DFT results

According to DD-r2SCAN, phosphorus replacing nitrogen (PN) in beta-N4Si3 (on the N site with 3 Si neighbours at a mean 1.74 Å, net spin 1 μB at charge -1 and 0 μB at charge -2, in a metastable form at charge -2) (remark: one charge is never the lowest (negative U); such barriers missed their lab check, and real ones can be far lower) has a classical capture barrier from the configuration-coordinate curves (electron capture at charge -1) of 0.05 eV, a Marcus capture barrier (electron capture at charge -1) of 0.06 eV and a Marcus capture barrier (hole capture at charge -2) of 2.45 eV.
According to DD-r2SCAN, P on Hf's site in monoclinic HfO2 [P21/c] (net spin 1 μB at charge 0 and 0 μB at charge -1) (remark: one charge is never the lowest (negative U); such barriers missed their lab check, and real ones can be far lower) has a classical capture barrier from the configuration-coordinate curves (electron capture at charge 0) of 0.63 eV and a Marcus capture barrier (electron capture at charge 0) of 0.68 eV.
According to HSE, a nitrogen–gallium divacancy (VN–VGa) in GaN (net spin 1 μB at charge +1 and 0 μB at charge 0) (remark: the carrier changes its orbital on the way; from an extrapolated curve; such barriers missed their lab check, and real ones can be far lower) has a classical capture barrier from the configuration-coordinate curves (hole capture at charge 0) of 0.22 eV.
At the r²SCAN level, vanadium (V, which isn't a vacancy) on Si's site in 4H-SiC [P63mc] (on the quasi-cubic site of Si, net spin 0 μB at charge +1 and 1 μB at charge 0) (remark: such barriers missed their lab check, and real ones can be far lower) shows a classical capture barrier from the configuration-coordinate curves (electron capture at charge +1) of 1.43 eV, a Marcus capture barrier (electron capture at charge +1) of 1.34 eV, a classical capture barrier from the configuration-coordinate curves (hole capture at charge 0) of 0.37 eV and a Marcus capture barrier (hole capture at charge 0) of 0.35 eV.